Q: What does HSE06 ΔSCF on r²SCAN geometries give for a Zn atom (neighbours O at 1.89, 2.16, 2.19 and 2.29 Å; H at 1.63 Å; nearest metal In at 2.92 Å; 1.63 Å from the defect) at interstitial H (charge -1; as H on metal; nearest metals Zn at 1.6 Å, In at 2.0 Å, Zn at 3.2 Å, Zn at 3.3 Å and In at 3.7 Å) in InGaZnO4 in a low-density amorphous state at 5.53 g/cm³ (remark: not checked against measurements; a learned potential made the glass; usually not the lowest form at this charge; without the cell's charged background, about 0.2 eV higher per unit of positive charge)?
A: The Zn 2p core-level binding energy shift relative to the Zn average in the defect-free film is -0.09 eV.